Computed values

compound & symmetry & functional & Tc magnetic moment [Bohr magnetons] \\
\hline
Ba3Lu2TcO9 & P-3m1 & r2SCAN & 0.55 \\